[r2SCAN meta-GGA] CoPt2Ni [P4/mmm], (110) surface, 5.7 Å film: computed band gap Eg = 0.0 eV
[HSE06 hybrid DFT] Mn₂PdPtTe₈ [C2/m]: largest single-site spin moment (m_max) = 3.799 μB
[HSE06 hybrid DFT] Ti₂Ga [I4/mmm], W replacing Ti, 1 of 18 replaced: substitution energy = 1.0 eV
[r²SCAN+D3(BJ)-ATM] (110) Pd₂AuAg₂In₂ surface [C2/m], 11.3-Å-thick slab: computed band gap Eg = 0.0 eV